Calculated properties

With r2SCAN+rVV10, we obtain for the (0001) face of Zn2HfS4 (P-3m1) (differently terminated) a surface energy of 0.39 J/m².
Calculations on SnSe grown at 300 °C (anion share 1) with Na at a doping level of 10^18.1 cm⁻³ with VASP (PBEsol with hybrid band edges) (remark: in holes, at the solubility limit) yield a log10 of the doping limit per cm³ of 19.42.
Calculations on Cs2PdF6 (Fm-3m) with r2SCAN+rVV10 yield a magnetic moment of 0.00 μB per atom.
Calculations on a neutral Se vacancy in LaSbSe (P4/nmm) with r2SCAN+rVV10 yield a change of the net moment by a vacancy of 0.00 μB.